Computed values

rhombohedral Al$_{8}$LaY$_{3}$ in R3m; r2SCAN meta-GGA; ρλ along the worst axis: 23.4 ×10⁻¹⁶ Ω m²
monoclinic GaMg$_{2}$Si in P2$_{1}$/m; r2SCAN meta-GGA; ρλ along the worst axis: 28.5 ×10⁻¹⁶ Ω m²
tetragonal CoPSr in P4/nmm; r2SCAN+rVV10; ρλ along the worst axis: 49.0 ×10⁻¹⁶ Ω m²; current spin polarisation P: 39 %
monoclinic FeP$_{6}$Si in C2/m; r2SCAN meta-GGA; ρλ along the worst axis: 571 ×10⁻¹⁶ Ω m²
orthorhombic Cu$_{3}$HfSc$_{2}$ in Cmmm; r2SCAN meta-GGA; ρλ along the worst axis: 11.3 ×10⁻¹⁶ Ω m²
RhIr2 in P4/mmm; r2SCAN meta-GGA; ρλ along the worst axis: 4.92 ×10⁻¹⁶ Ω m²
tetragonal Pt$_{9}$Sc$_{2}$Zn in P4/mmm; r2SCAN meta-GGA; ρλ along the worst axis: 15.8 ×10⁻¹⁶ Ω m²
Ti4AlSi7 in I-4m2; r2SCAN meta-GGA; ρλ along the worst axis: 59.1 ×10⁻¹⁶ Ω m²
orthorhombic Eu$_{2}$In in Pnma; r2SCAN meta-GGA; ρλ along the worst axis: 52.2 ×10⁻¹⁶ Ω m²
monoclinic Br$_{6}$NaV$_{2}$ in C2/m; r2SCAN+U+rVV10; ρλ along the worst axis: 573 ×10⁻¹⁶ Ω m²; current spin polarisation P: 100 %
rhombohedral AgRu$_{2}$Y$_{4}$ in R-3m; r2SCAN meta-GGA; ρλ along the worst axis: 23.8 ×10⁻¹⁶ Ω m²
FeCoRh4 in P4/mmm; r2SCAN meta-GGA; ρλ along the worst axis: 26.0 ×10⁻¹⁶ Ω m²
HfZr3As2P2 in P3m1; r2SCAN meta-GGA; ρλ along the worst axis: 44.5 ×10⁻¹⁶ Ω m²
orthorhombic Rh$_{2}$Se$_{3}$ in Pbcn; r2SCAN meta-GGA; ρλ along the worst axis: 408 ×10⁻¹⁶ Ω m²
orthorhombic AgInTi in Cmcm; r2SCAN meta-GGA; ρλ along the worst axis: 42.2 ×10⁻¹⁶ Ω m²
tetragonal CoPdTiZr in P4mm; r2SCAN meta-GGA; ρλ along the worst axis: 31.0 ×10⁻¹⁶ Ω m²; current spin polarisation P: 29 %